At the harmonic transition-state theory on r²SCAN+rVV10//rev-vdW-DF2 level, *CH$_{2}$CHCCH + *O → *CHCHCCH + *OH on Ir(211) (remark: the same calculation in rev-vdW-DF2 missed its lab check on barriers) shows a log10(k$_{f}$/s⁻¹) at 200 °C, per site at unit coverages of -3.6, a log10(k$_{f}$/s⁻¹) at 300 °C, per site at unit coverages of -0.6, a log10(k$_{f}$/s⁻¹) at 400 °C, per site at unit coverages of 1.5 and a log10 of the site-normalized backward rate constant in s⁻¹ at unit coverages, 300 °C of -0.8.